Computed values

[r²SCAN] Ta3Te (C2/m, #12): bulk modulus = 41 GPa
[r²SCAN] Ba4Be4Si19 (I-43m, #217): bulk modulus = 78 GPa
[r²SCAN] Zr2(CN2)N2 (Immm, #71): bulk modulus = 136 GPa
[r²SCAN] chalcopyrite ZnSnP2 (I-42d): bulk modulus = 74 GPa; vs observed: bulk modulus 69.4 GPa (chalcopyrite, 298 K)
[r2SCAN+rVV10] Zr(HPO4)F2 (P-1, #2): bulk modulus = 29 GPa
[r²SCAN] titania (P42/nmc, #137): bulk modulus = 109 GPa; vs observed: TiO2 (tetragonal): bulk modulus 206 GPa (polycrystal, 293 K)
[r²SCAN] CuScGaPN4 (I-4, #82): bulk modulus = 187 GPa
[r²SCAN] Li3Ni2As2Cl (I4/mmm, #139): bulk modulus = 44 GPa
[r²SCAN] Y6Fe3Ni (Cm, #8): bulk modulus = 53 GPa
[GGA-PBEsol] Ti3V2N5 (P63/mmc, #194): bulk modulus = 318 GPa
[r²SCAN] Ti11B18C2 (R-3m, #166): bulk modulus = 260 GPa
[r²SCAN] TaReOsAl (F-43m, #216): bulk modulus = 276 GPa
[r²SCAN] Zr3Ti2Fe2Pd4Sn5 (P42/nmc, #137): bulk modulus = 125 GPa
[r²SCAN] Fe3Ga5O12 (P-3m1, #164): bulk modulus = 206 GPa
[GGA-PBEsol] K12Ti13Te26 (R-3): bulk modulus = 32 GPa
[r²SCAN] Ag2CdSnSe4 (P-42m, #111): bulk modulus = 50 GPa
[r²SCAN] Co9Al (P4/m, #83): bulk modulus = 193 GPa
[r²SCAN] alpha-potassium aluminium hydride: bulk modulus = 13 GPa
[r²SCAN] WCo4Pd5 (Cmmm, #65): bulk modulus = 206 GPa
[r2SCAN+U] V4(BO4)(PO4) (F-43m, #216): bulk modulus = 211 GPa
[r2SCAN+rVV10] ordered AlSb0.25As0.75 (P-43m, #215): bulk modulus = 71 GPa
[r2SCAN+U] Mg3Mn2O5 (R-3m, #166): bulk modulus = 163 GPa
[r²SCAN] CsZr3F13 (P63mc, #186): bulk modulus = 41 GPa
[r2SCAN+U] V2SiO4 (Fddd, #70): bulk modulus = 145 GPa